First-principles data

crystal & symmetry & theory & exfoliation energy by the RPA [meV/Å²] \\
\hline
GaSi4Te & R3m & the RPA on parting layers (on PBEsol's orbitals, with r2SCAN+D4's spacing and relaxation) & 12.2 \\
CaBiO2Cl & I4mm & the RPA on parting layers (on PBEsol's orbitals, with r2SCAN+rVV10's spacing and relaxation) & 42.2 \\
monoclinic CuH$_4$O$_4$Rb & C2/m & the RPA on parting layers (on PBEsol's orbitals, with r2SCAN+rVV10's spacing and relaxation) & 26.0 \\
monoclinic AsHO$_3$ & C2/c & the RPA on parting layers (on PBEsol's orbitals, with r2SCAN+D4's spacing and relaxation) & 42.2 \\